Simulation summary

outward B diffusion at RuAl(110) (Al/Ru termination), 1.3 B atoms/nm², from the lowest-energy site at a depth of 2.15–4.3 Å to the lowest-energy site within 2.15 Å below the surface | r2SCAN+rVV10 on rescaled rev-vdW-DF2 geometries (remark: not checked against measurements; the slab may have a lower magnetic state) | zero-point-exclusive overall barrier height 1.02 eV